HSE03 gives a (110)-oriented Ge1 Ir1 surface (#62) (7.5 Å film) an average DOS within approximately ±0.2 eV of the Fermi level of 0.406 states/eV per atom.

r²SCAN gives a (010)-oriented MnP-type IrSi surface (9.7 Å film) an average DOS within approximately ±0.2 eV of the Fermi level of 0.498 states/eV per atom.

optB88-vdW gives a (110) slab of Ba1 Sr2 Zn1 (about 8 Å thick (on the ordered crystal's own axes), with Ca for the outermost Ba) (remark: doubtful) an average DOS within approximately ±0.2 eV of the Fermi level of 0.976 states/eV per atom.

r²SCAN predicts that Pt1 Si2 Zr2 (#127) has an average DOS within approximately ±0.2 eV of the Fermi level of 0.434 states/eV per atom.